DFT results

isolated slab with 6 metal-atom layers built from bulk P21/c HfO2 in the (001) orientation, 2×1 cell, bare, doped with 2 Y for Hf and 1 O vacancy per 53 Å² cell, dopants in the second cation layer by PBEsol on r2SCAN+rVV10 geometries (remark: the same calculation in r2SCAN+rVV10 missed its lab check; includes a move of the O vacancy to the surface; the doped film is only metastable with the dopants in the middle) → segregation energy relative to the middle of the film (negative = favorable) -0.464 eV per Y
isolated slab with 6 metal-atom layers built from bulk P21/c ZrO2 in the (-111) orientation, bare, defects per 44 Å²: 2 Y on Zr and 1 V_O, dopant position: cation layer 1 (surface) by r2SCAN+rVV10 (remark: this method missed its lab check) → segregation energy relative to the middle of the film (negative = favorable) -1.004 eV per Y
freestanding (0001)-oriented α-Al2O3 (corundum structure, R-3c) film 7 cation layers thick, indexed on a 4.8 × 4.8 × 13.0 Å cell, 2×2 cell, bare, doped with 1 Y for Al per 78 Å² cell, dopants in the second cation layer by PBEsol on r2SCAN+rVV10 geometries (remark: the same calculation in r2SCAN+rVV10 missed its lab check) → segregation energy relative to the middle of the film (negative = favorable) -0.069 eV per Y
a free-standing (-111) film of 6 cation layers cut from monoclinic (P21/c) Hf0.5Zr0.5O2, Hf and Zr in alternate planes, bare, doped with 2 Y for Hf and 1 O vacancy per 44 Å² cell, dopants in the second cation layer by r2SCAN on r2SCAN+rVV10 geometries (remark: the same calculation in r2SCAN+rVV10 missed its lab check; includes a move of the O vacancy to the surface) → segregation energy relative to the middle of the film (negative = favorable) -0.503 eV per Y